Computed values

At the DFT (PBEsol) level, Cu$_2$NiPbO$_4$ (P2/m) (remark: not the ground state) shows a lowest Γ-point phonon frequency excluding acoustic modes (imaginary reported as negative) of 41.96 cm⁻¹.
At the PET-OMAD-S (machine-learned potential) level, ordered Mg$_{0.6}$Zn$_{0.4}$Te (I-4m2) (+2.25% uniaxial strain parallel to [001]) shows an E(ε) − E(0) of 1.389 meV atom⁻¹ and a uniaxial stress (+ tensile, − compressive) of 0.660 GPa.